According to LDA, BiTaS2Se2 in #156 (remark: doubtful: it includes the strain energy of another functional's geometry) has a formation energy of -0.44 eV/atom.

According to MACE-MPA-0 (machine-learned potential), ordered GaTa0.5Nb0.5O4 in #119 has a formation energy of -2.41 eV/atom.

According to LDA, PbSrZr2O6 in #99 (remark: doubtful: it includes the strain energy of another functional's geometry) has a formation energy of -3.23 eV/atom.

At the PBE+D3(BJ) level, BiSbSe3 in #160 shows a formation energy of -0.33 eV/atom.

At the PBEsol level, YSc2GaN4 in I-4m2 shows a formation energy of -1.43 eV/atom.

At the WC level, GST225 (Ge2Sb2Te5) in #8 (remark: doubtful: it includes the strain energy of another functional's geometry) shows a formation energy of -0.05 eV/atom. In the lab, Ge2Sb2Te5 (layered tetradymite-like, P-3m1) shows a formation enthalpy of -96.16 kJ/mol, or -0.1107 eV/atom (298 K, silver-saturated, extrapolated from 455-505 K, EMF of galvanic cells).

At the r2SCAN+SOC level, K2PdAgF6 in #225 (remark: doubtful: it includes the strain energy of another functional's geometry) shows a formation energy of -2.09 eV/atom.

At the r2SCAN+rVV10 level, BaPd2PAs in #99 (remark: doubtful: it includes the strain energy of another functional's geometry) shows a formation energy of -0.85 eV/atom.

At the PBEsol level, Lu2ScAlO6 in R3 shows a formation energy of -3.41 eV/atom.

According to PBEsol, hafnium germanate (HfGeO4) in #113 has a formation energy of -2.63 eV/atom.

According to LAK, ScGe2BiO6 in #38 (remark: doubtful: it includes the strain energy of another functional's geometry) has a formation energy of -1.65 eV/atom.

At the PBE level, PbSiCSn in P3m1 shows a formation energy of 0.67 eV/atom.

According to r²SCAN, SrPbTi2O6 in #25 has a formation energy of -3.00 eV/atom.

At the PBEsol level, W2V2Se3Te5 in P3m1 (spins ferromagnetic) (remark: doubtful: it includes the strain energy of another functional's geometry) shows a formation energy of -0.33 eV/atom.

At the RPBE level, Co3PtSi8 in #12 (remark: doubtful: it includes the strain energy of another functional's geometry) shows a formation energy of -0.35 eV/atom.

At the PBE level, Li2VO3 in Cc shows a formation energy of -2.27 eV/atom.

At the rSCAN level, Ti2CS MAX phase (remark: doubtful: it includes the strain energy of another functional's geometry) shows a formation energy of -1.47 eV/atom.

At the LDA level, HfSnS4 in #24 (remark: doubtful: it includes the strain energy of another functional's geometry) shows a formation energy of -0.93 eV/atom.

According to PET-OMat-S (machine-learned potential), MoReSe4 in P-6m2 (remark: doubtful: it includes the strain energy of another functional's geometry) has a formation energy of -0.39 eV/atom.

According to PBE, zinc tin trioxide (ZnSnO3) in #62 has a formation energy of -1.48 eV/atom.

At the PBE level, PdCo2 in #164 (remark: doubtful: it includes the strain energy of another functional's geometry) shows a formation energy of 0.10 eV/atom.

According to PBEsol, MnNiF4 in #65 has a formation energy of -1.98 eV/atom.

According to MACE-MPA-0 (machine-learned potential), NaLaZrTiO6 in P2/m has a formation energy of -3.19 eV/atom.

At the PBEsol level, Pb5CdSe6 in #12 shows a formation energy of -0.52 eV/atom.